Li3Cu (Pm-3m) / PBE (remark: doubtful) / mean Fermi speed 6.256 10⁵ m/s
L12 TiPd3 (Pm-3m) / r2SCAN / mean Fermi speed 2.730 10⁵ m/s / directionally averaged bare plasma frequency 2.684 eV / orientationally averaged ρλ figure of merit 30.83 10⁻¹⁶ Ω m²
hexagonal close-packed lutetium, pressurized to 2 GPa / PBE (remark: doubtful) / mean Fermi speed 3.055 10⁵ m/s
Ag (silver), pressurized to 4.5 GPa / PBE / mean Fermi speed 14.35 10⁵ m/s / directionally averaged bare plasma frequency 9.380 eV / orientationally averaged ρλ figure of merit 8.162 10⁻¹⁶ Ω m² [lab value: Ag (Fm-3m) at ambient pressure: plasma energy = 9.1 eV (Drude, interband term separate)]
CsCl-type PdMg (Pm-3m) / LDA (remark: doubtful) / mean Fermi speed 6.487 10⁵ m/s
ZnSe (zinc selenide) (Fm-3m) / TPSS / mean Fermi speed 4.781 10⁵ m/s
NaSn (P4/mmm) / r2SCAN / mean Fermi speed 9.927 10⁵ m/s
LaBi3 (Pm-3m) / PBEsol (remark: doubtful) / mean Fermi speed 8.177 10⁵ m/s
SnSb (tin antimonide) (Fm-3m), in the SnAs lattice / r2SCAN / mean Fermi speed 16.95 10⁵ m/s / directionally averaged bare plasma frequency 9.597 eV / orientationally averaged ρλ figure of merit 9.277 10⁻¹⁶ Ω m²
D022 vanadium trialuminide, pressurized to 12 GPa / PBEsol / mean Fermi speed 2.257 10⁵ m/s
Ag2CuIn (I-4m2) / PBEsol (remark: doubtful) / mean Fermi speed 12.47 10⁵ m/s
AgAl3 (Pm-3m) / r2SCAN (remark: doubtful) / mean Fermi speed 13.88 10⁵ m/s
NiSb (P63/mmc), on the lattice of NiAs / PBE (remark: doubtful) / mean Fermi speed 8.203 10⁵ m/s
CsCl-type ScPt / PBEsol (remark: doubtful) / mean Fermi speed 6.941 10⁵ m/s
NbC (niobium carbide) (P63/mmc) / PBEsol (remark: doubtful) / mean Fermi speed 4.337 10⁵ m/s
ZnCu (Pmma), on the lattice of AlCu / PBEsol (remark: doubtful) / mean Fermi speed 10.15 10⁵ m/s